Calculated properties

| formula | system | functional | remark | result |
|---|---|---|---|---|
| interstitial H near the SiO2/GaN interfaces on both polar faces | depth 1.8 Å in amorphous SiO2 from interface 1 (Ga-polar (0001) GaN/a-SiO2), q = +1: bonded to 1 O, q = -1: bonded to 1 Si | DFT-HSE06 | one site in one model; includes a wider rearrangement of the stack; its depth differs with its charge; this method missed its lab check | transition level above valence band of GaN (+1/-1) 2.53 eV; transition level below conduction band of GaN (+1/-1) 0.69 eV; transition level above valence band of amorphous SiO2 (+1/-1) 3.57 eV; transition level below conduction band of amorphous SiO2 (+1/-1) 3.90 eV |
| C on Ga's site with added H near the interface of Si3N4 on the polar faces of GaN | 0.5 Å into the GaN from interface 1, the Ga face, (0001), of GaN against Si3N4 | DFT-HSE06 | one site in one model; one charge is only metastable; includes a wider rearrangement of the stack; this method missed its lab check | transition level above valence band of GaN (0/-1) 3.50 eV; transition level above valence band of GaN (-1/-2) 3.51 eV |